Simulation summary

r2SCAN on HSE06 geometries predicts that the magnesium–sulfur complex (Mg_Hf–S_O) in m-HfO2 (charge +1, spin 1/2, on the O site with 3 Hf at a mean 2.08 Å, about C1 symmetry, nucleus: Mg with 6 O at 2.00 to 2.47 Å and 1 S at 2.43 Å, part of the defect, 2.43 Å from the atom with the most spin) (remark: this charge is never the stable one; the isotropic part lacks core polarization) has an isotropic ²⁵Mg hyperfine coupling a of 1.33 MHz and an axial ²⁵Mg hyperfine coupling b (A∥ = a + 2b) of -0.15 MHz.
r2SCAN+rVV10 predicts that AlMe2(OiPr) adsorbed on bare Cu2O(111) (coverage 0.81 per nm², reacted: split into AlC4H10O (on Cu and O) and CH3 (on O), 1 Al-C bond opened) (remark: not checked against measurements; counts from the monomer, though the vapour can be largely dimers; other products may be lower) has a reactive adsorption energy from the gas (negative if exothermic) of -3.72 eV.
r2SCAN+rVV10 predicts that the reaction Te-O + H2O → Te-OH + H-O of one molecule with one Te-O bond in glassy TeO2 (IS, molecule beside a single 2.13 Å bond chosen for low ETS, 4 O around the attacked Te and 2 Te around the leaving O, whose other bond lies at 112° to this one) (remark: a learned potential made the glass; other bonds change too) has a Bader charge of the attacked Te of 2.34 e, a Bader charge of the leaving O of -1.18 e, a Bader charge of the molecule's O of -1.28 e and a Bader charge of the transferred H of 0.65 e.
HSE06 predicts that Bi on Ga's site in zinc-blende GaAs in F-43m (net spin 0 μB at charge +2 and 1 μB at charge +1) has a mass-weighted displacement ΔQ between the charge states (+2/+1) of 1.51 amu^½ Å and a largest displacement of an atom between the charge states (+2/+1) of 0.06 Å.
RPBE gives a lone W ad-atom on Ag(100) (remark: the same calculation in r2SCAN+rVV10 missed its lab check on barriers) a hopping diffusion barrier in the easiest direction of 0.606 eV and a barrier for exchange with a surface atom of 0.291 eV.
r²SCAN gives a periodically ordered alloy containing 1 Be_W per 16 W lattice sites in W in Im-3m (charge-neutral W15Be cell with Pm-3m symmetry, uniaxial tensile loading along [100], all other stress components relaxed to zero) a distance between the W-W neighbours that the load stretches most (at 0% tensile strain) of 3.136 Å, a distance between the W-W neighbours that the load stretches most (at 1% tensile strain) of 3.169 Å, a distance between the W-W neighbours that the load stretches most (at 2.5% tensile strain) of 3.220 Å, a distance between the W-W neighbours that the load stretches most (at 5% tensile strain) of 3.303 Å, a distance between the W-W neighbours that the load stretches most (at 7.5% tensile strain) of 3.388 Å and a distance between the W-W neighbours that the load stretches most (at 10% tensile strain) of 3.469 Å.
harmonic transition-state theory on r2SCAN+rVV10//rev-vdW-DF2 gives the reaction C2H6* → C2H5* + H* on Si-terminated HfSi(210) (axes b < c < a) (remark: the same calculation in rev-vdW-DF2 missed its lab check on barriers) a log10 of the forward rate constant in s⁻¹ (200 °C) of 1.7, a log10 of the forward rate constant in s⁻¹ (300 °C) of 3.5, a log10 of the forward rate constant in s⁻¹ (400 °C) of 4.8, a log10 of the backward rate constant in s⁻¹ (300 °C, per site at unit coverages) of 9.3 and a log10 of the reaction probability per collision from the gas (300 °C) of -7.4.
rev-vdW-DF2 gives atomic N surface species on the Al-terminated (10-11) face of Ni2Al3 a shortest bond from adsorbate N to surface Al of 1.92 Å.
transition-state theory on HSE06-D3(BJ)//r2SCAN+rVV10 predicts that the reaction O-H* + O-SiI3* → (O)2SiI2* + HI (later ligand exchange; following O-H* + SiI4 → O-SiI3* + HI; the grafted Si is bonded to one O of the surface) on amorphous SiO2 with 4.1 OH per nm² (1.45 nm² cell) (remark: r2SCAN+rVV10 missed its lab check on barriers; one patch of a glass that a learned potential made) has a log10 of the rate constant of crossing the barrier in s⁻¹ (100 °C) of -6.8, a log10 of the rate constant of crossing the barrier in s⁻¹ (200 °C) of -3.0, a log10 of the rate constant of crossing the barrier in s⁻¹ (300 °C) of -0.4 and a log10 of the rate constant of crossing the barrier in s⁻¹ (400 °C) of 1.3.
rev-vdW-DF2 predicts that the reaction COOH* → CO* + OH* on Ir(100) has a C-O distance in the transition state (breaking bond) of 1.69 Å, a magnitude of the transition state's imaginary frequency (rigid slab) of 263 cm-1, a net Bader charge on the adsorbate in the transition state of -0.34 e and a zero-point correction to the forward barrier of -0.08 eV.
PBEsol ΔSCF on HSE06 geometries predicts that a Hf atom (bonded to 1 H at 1.99 Å and 6 O at 2.09 to 2.20 Å; bonded to the added H; 1.4 Å into the amorphous HfO2 from the interface) at an O vacancy with added H (charge -1; 0.3 Å into the amorphous HfO2 from the interface) in a stack of a-HfO2/a-Al2O3 stack (remark: atoms' shifts narrowly missed their lab check; one small model of the interface; includes a wider rearrangement of the stack; the frozen core made Hf's shifts 21% too large in test molecules) has a core-level Hf 4f binding-energy shift (relative to the mean line inside the amorphous HfO2 without the defect) of -0.29 eV, an initial-state part of the Hf 4f shift (relative to the mean line inside the amorphous HfO2 without the defect) of 0.04 eV and a final-state (screening) part of the Hf 4f shift (relative to the mean line inside the amorphous HfO2 without the defect) of -0.33 eV.
r²SCAN gives the recoil ejection of Si(NH2) from the surface of amorphous Si2N2O with 1.7 NH2, 3.4 OH and 3.4 NH per nm² (collective outward-normal kick to Si(NH2), 2 Si-O and 1 Si-N surface bonds, Si 2.33 Å below the highest atom, 1.18 nm² cell, 0 K) (remark: a learned potential made the glass) a mean length of its Si-O bonds to the surface (before the kick) of 1.63 Å, a length of its Si-N bond to the surface (before the kick) of 1.73 Å, a Si-N bond length within the group (before the kick) of 1.71 Å, a mean N-H bond length within the group (before the kick) of 1.01 Å, a total Bader charge of the group (before the kick) of 2.40 e and a Bader charge of the kicked Si (before the kick) of 3.16 e.
RPBE on rescaled r2SCAN geometries predicts that one additional C atom incorporated in an amorphous Ru80P20 matrix (one cell, highest saddle on the easiest endless route, nearby Ru at 1.87, 1.88, 2.03, 2.05 Å, excluding ZPE) (remark: not checked against measurements; for H in metallic glasses such barriers are mostly above the measured ones; a learned potential made the glass) has an activation energy of permeation (per atom, from diamond) of 1.79 eV and an activation energy of diffusion of 1.18 eV.
DD-PBE0 on HSE06 geometries gives the silicon–vacancy complex (Si_Hf–V_O) in hafnon (HfSiO4) (charge +1, spin 1/2, about Cs symmetry, nucleus: O with 1 Si at 1.62 Å and 2 Hf at 2.12 to 2.28 Å, 1.62 Å from the atom with the most spin, mean of 2 alike) (remark: this charge is never the stable one) an isotropic ¹⁷O hyperfine coupling a of -34.3 MHz, an axial ¹⁷O hyperfine coupling b (A∥ = a + 2b) of -9.42 MHz, a quadrupole coupling eQVzz/h of ¹⁷O of -3.08 MHz and a net spin on the atom (in its Voronoi cell) of 0.055 electrons.
HSE06 gives a copper atom occupying an yttrium lattice site in cubic Y2O3 in Ia-3 (charge 0, spin 1, on the Y site with 6 O at a mean 2.28 Å, about S6 symmetry, nucleus: Cu with 6 O at 2.13 Å, part of the defect and with the most spin) (remark: transition-metal guests' couplings missed their lab check; the orbital term is left out, and may be large) an axial ⁶³Cu hyperfine coupling b (A∥ = a + 2b) of -23.5 MHz.
HISS gives C_3≡C• dangling bond near the interface of SiO2 on diamond(111) (0.7 Å into the diamond from interface 1, total charge 0, reaction: C• + H2O → C-OH + H) (remark: one path at one site in one model; not checked against measurements) an energy of the initial state relative to the neutral dangling bond alone and H2O in the gas of -0.06 eV, an energy of the transition state relative to the neutral dangling bond alone and H2O in the gas of 3.42 eV and an energy of the final state relative to the neutral dangling bond alone and H2O in the gas of 2.38 eV.
LAK + Landauer transport gives silver on the Al sublattice at the Σ5 (310)[001] symmetric tilt grain boundary in L1₂-ordered Al3Sc (0.95 at/nm² of solute) (remark: the same calculation in r2SCAN missed its lab check on pure metals' clean boundaries; may not be converged) a specific resistance added to the clean boundary's of 0.070 fΩ m², a specific resistance of 1.88 fΩ m², a mean electron reflection probability of 52.1 % and a Landauer conductance per area of 0.2769 ×10¹⁵ S/m².
RPBE on r2SCAN+rVV10 geometries gives a short-circuited asymmetric capacitor of tetragonal BaTiO3 (001) (P4mm) on SrRuO3(001) with SrO termination, topped by Ag(001) (TiO2-ended film 17 cation planes thick, cubic perovskite SrRuO3 and fcc Ag in-plane matched to the film, abrupt single-domain, down-polarized state reached by spontaneous switching from up) (remark: not checked against measurements; sensitive to spin; carriers spilled into the film in r2SCAN+rVV10, so barriers and fields reflect a pinned band edge, not the interface) an out-of-plane electric field in the film (negative if it opposes the polarization) of 0.2 MV/cm.
r2SCAN+rVV10 gives the reaction PH2C(CH3)3(g) → PHC(CH3)3* + H* (dissociative adsorption; PHC(CH3)3 goes to the In atom and H to the P atom) at two bonded surface atoms (bare In and bare P) on clean InP(111)A-(2×2) surface (1.80 nm² supercell) (remark: this method missed its lab check on barriers) an activation barrier (from the adsorbed state) of 1.11 eV, a transition-state energy (relative to the separated reactants) of 0.27 eV and a reverse barrier of 0.98 eV.
ωB97M-V//ωB97X-D3(BJ) predicts that the exit-channel complex of the gas-phase Mo(CH3)3Cl2 + Al(CH3)3 → Mo(CH3)4Cl + Al(CH3)2Cl ligand exchange (S = 1/2) (remark: not checked against measurements) has an enthalpy at 298 K relative to the separated reactants of -102.1 kJ/mol.
r2SCAN+rVV10 gives a t-ZrO2 (110) slab in vacuum (P42/nmc, 6 cation layers) (indices for (a, b, c) = (3.6, 3.6, 5.2) Å, 2 NH3(ads) per 26 Å² on each side) (remark: not checked against measurements; the bare film is only metastable; it may have no barrier to the lower form; only metastable) an energy change from the bare film (per NH3 taken up, negative if favorable) of -1.021 eV.
r2SCAN+rVV10 predicts that adsorbed 2-propanol on a bare Al(111) surface (adsorbed as the whole molecule, 0.91 per square nanometre) has a deformation energy of the surface of 0.08 eV, a deformation energy of the adsorbate of 0.07 eV, an interaction energy of the deformed adsorbate and surface of -0.84 eV and a nonlocal dispersion term of the adsorption energy of -0.24 eV.
r²SCAN gives Zn on Ga's site next to a vacancy of N in wurtzite GaN in P63mc (in its lowest form at each charge) (remark: not checked against measurements) a lowest principal value of the elastic dipole (positive if it expands the crystal) (charge +2, Fermi level at the valence band top) of 9.0 eV, a middle principal value of the elastic dipole (positive if it expands the crystal) (charge +2, Fermi level at the valence band top) of 14.6 eV and a highest principal value of the elastic dipole (positive if it expands the crystal) (charge +2, Fermi level at the valence band top) of 16.1 eV.
RPBE ΔSCF on r2SCAN+rVV10 geometries predicts that an O atom (bonded to C and Hf) of intact adsorbed Hf(OiPr)4 on clean (0001) surface of ruthenium (coverage = 0.63/nm2) (remark: its lab check passed, but had no case like this) has a core-level O 1s binding energy (from the Fermi level, calibrated to one measured line) of 530.90 eV.